{"compound": "YSe2", "space_group": "P21/c", "system": "(100) surface, ending in half a plane of Se over Y, from the bulk band edges", "method": "r²SCAN", "CBM depth below vacuum [eV]": 5.50}
{"compound": "Pd(SO4)2", "space_group": "C2/m", "system": "(110) surface, ending in O over O and S, from the bulk band edges", "method": "HSE", "CBM depth below vacuum [eV]": 7.01}
{"compound": "orthorhombic TlCrO3 (thallium chromium oxide)", "space_group": "#62", "system": "(010) face, terminated by TlO over O", "method": "r²SCAN+U", "E_vac − E_F [eV]": 4.78}
{"compound": "CaMgSe2", "space_group": "R-3m", "system": "interstitial Se", "method": "r²SCAN with HSE06 band edges", "zero-phonon line for electron capture in charge state +1 [eV]": 2.83, "reorganization energy for electron capture by the q = +1 defect [eV]": 0.43, "mean phonon energy E_ph for capture of an electron by the +1 charge state [meV]": 28, "S (Huang–Rhys, lower bound) for e⁻ capture at q = +1": 15.6, "classical NMP barrier (e⁻ capture, initial charge state +1) [eV]": 3.35, "peak photon energy emitted if electron capture by the +1 charge state is radiative [eV]": 2.40}